Formula & Space group & Case & Functional & Closest gold–nitrogen distance, charge state -2 [Å] & off-centre displacement of the Au atom at charge -2 [Å] & Closest gold–nitrogen distance, charge state -4 [Å] & off-centre displacement of the Au atom at charge -4 [Å] \\
\hline
Al3 N4 Y1 & Cm & Au replacing Al (Au(Al)), ordered alloy, Wyckoff position 2a, coordinated by 4 N at an average distance of 1.96 Å & DD-RSH-CAM & 2.10 & 0.62 & 2.12 & 0.65 \\